According to r2SCAN+rVV10, Ca$_3$MgBr$_2$Cl$_6$ in C2/m has a mean Bader atomic volume of calcium of 13.3 Å3, a mean Bader atomic volume of magnesium of 5.7 Å3, a mean Bader atomic volume of bromine of 39.5 Å3 and a mean Bader atomic volume of chlorine of 33.3 Å3.
At the r2SCAN level, La$_2$Mg$_{16}$Ag in R3m shows a mean Bader atomic volume of lanthanum of 30.5 Å3, a mean Bader atomic volume of magnesium of 14.9 Å3 and a mean Bader atomic volume of silver of 39.8 Å3.
At the r2SCAN level, Sc$_2$FeGa$_8$ in P4/mmm shows a mean Bader atomic volume of scandium of 11.2 Å3, a mean Bader atomic volume of iron of 13.2 Å3 and a mean Bader atomic volume of gallium of 18.1 Å3.
At the r2SCAN+rVV10 level, K2BaSrI6 in R3 shows a mean Bader atomic volume of potassium of 23.1 Å3, a mean Bader atomic volume of barium of 29.8 Å3, a mean Bader atomic volume of strontium of 20.8 Å3 and a mean Bader atomic volume of iodine of 60.7 Å3.
At the r2SCAN level, SrCuO$_2$(O$_2$) in P$\bar{1}$ shows a mean Bader atomic volume of strontium of 17.4 Å3, a mean Bader atomic volume of copper of 9.9 Å3 and a mean Bader atomic volume of oxygen of 13.0 Å3.
According to r2SCAN, LiCa$_2$AtO$_6$ in R$\bar{3}$ has a mean Bader atomic volume of lithium of 3.1 Å3, a mean Bader atomic volume of calcium of 12.3 Å3, a mean Bader atomic volume of astatine of 10.8 Å3 and a mean Bader atomic volume of oxygen of 14.5 Å3.
According to r2SCAN+rVV10, Sr2Pd3Bi3 in Immm has a mean Bader atomic volume of strontium of 20.7 Å3, a mean Bader atomic volume of palladium of 25.2 Å3 and a mean Bader atomic volume of bismuth of 32.0 Å3.
According to r2SCAN+rVV10, ordered InSb$_{0.75}$P$_{0.25}$ in Pmm2 has a mean Bader atomic volume of indium of 25.9 Å3, a mean Bader atomic volume of antimony of 40.6 Å3 and a mean Bader atomic volume of phosphorus of 31.6 Å3.
According to r2SCAN+rVV10, Ba$_2$YTaS$_6$ in Fm$\bar{3}$m has a mean Bader atomic volume of barium of 28.2 Å3, a mean Bader atomic volume of yttrium of 13.4 Å3, a mean Bader atomic volume of tantalum of 11.4 Å3 and a mean Bader atomic volume of sulfur of 29.0 Å3.
According to r2SCAN+rVV10, cesium sodium bismuth chloride in Fm$\bar{3}$m has a mean Bader atomic volume of cesium of 39.7 Å3, a mean Bader atomic volume of sodium of 8.5 Å3, a mean Bader atomic volume of bismuth of 19.4 Å3 and a mean Bader atomic volume of chlorine of 34.1 Å3.
According to r2SCAN, CsCu(SO$_4$)$_2$ in P$\bar{1}$ has a mean Bader atomic volume of cesium of 36.4 Å3, a mean Bader atomic volume of copper of 9.7 Å3, a mean Bader atomic volume of sulfur of 3.7 Å3 and a mean Bader atomic volume of oxygen of 15.8 Å3.
According to r2SCAN, Zr2MoFe3 in R-3m has a mean Bader atomic volume of zirconium of 14.8 Å3, a mean Bader atomic volume of molybdenum of 19.3 Å3 and a mean Bader atomic volume of iron of 15.1 Å3.
At the r2SCAN+rVV10 level, C$_{11}$H$_{10}$Br$_2$O$_2$ in P$\bar{1}$ shows a mean Bader atomic volume of carbon of 9.2 Å3, a mean Bader atomic volume of hydrogen of 6.3 Å3, a mean Bader atomic volume of oxygen of 15.4 Å3 and a mean Bader atomic volume of bromine of 34.1 Å3.
According to r2SCAN, RhCuAuZn in Pmmm has a mean Bader atomic volume of rhodium of 16.1 Å3, a mean Bader atomic volume of copper of 11.0 Å3, a mean Bader atomic volume of gold of 18.0 Å3 and a mean Bader atomic volume of zinc of 10.7 Å3.
According to r2SCAN+U, K3V2MoO8 in P-3m1 has a mean Bader atomic volume of potassium of 18.5 Å3, a mean Bader atomic volume of vanadium of 7.5 Å3, a mean Bader atomic volume of molybdenum of 12.1 Å3 and a mean Bader atomic volume of oxygen of 16.1 Å3.
At the r2SCAN+rVV10 level, NSe2Cl3 in P21/c shows a mean Bader atomic volume of nitrogen of 15.7 Å3, a mean Bader atomic volume of selenium of 21.4 Å3 and a mean Bader atomic volume of chlorine of 29.8 Å3.